DFT results

Q: What does BEEF-vdW on rev-vdW-DF2 geometries give for an ordered monolayer of the alkyne C20H38 (R-C≡CH → RCC* + ½ H2, R = octadecyl) on pristine Ni(111) (5.5 molecules per nm², 2 per cell) (remark: not checked against measurements; uncertain by about 0.2 μB)?
A: The spin moment of the ferromagnetic slab after coating minus that before is -1.0 μB per molecule.

Task: estimate the rev-vdW-DF2 result for an ordered monolayer of the thiol C18H38S (R-SH → RS* + ½ H2, R = octadecyl) on pristine Co(0001) (3.81 molecules per nm², 1 per cell) (remark: not checked against measurements; uncertain by about 0.2 μB).
Answer: spin moment of the ferromagnetic slab after coating minus that before -0.5 μB per molecule